First-principles data

At the DFT-r2SCAN level, tetragonal lanthanum manganese palladium germanide La₂MnPd₃Ge₄ (space group P4̄m2, tetragonal) shows a largest spin moment within a sphere of 3.88 μB.
According to r2SCAN+U, monoclinic LaFe₄Cm₃O₁₂ (space group Pm, monoclinic) has a nearest neighbours (Fe–O) of 2.00 Å, a nearest neighbours (Cm–O) of 2.33 Å and a nearest neighbours (La–O) of 2.39 Å.
According to DFT-r2SCAN, orthorhombic LaMgNi₁₀ intermetallic (space group Pmmm, orthorhombic) has a resistivity times mean free path along worst axis of 15.6 ×10⁻¹⁶ Ω m² and a spin polarisation of current of 15 %.
At the DFT-HSE06 level, monoclinic BiNi₂BP₂O₁₀ (space group P2₁/m, monoclinic) shows a theoretical least direct gap of 5.43 eV and a theoretical band gap with spin-orbit coupling of 5.27 eV.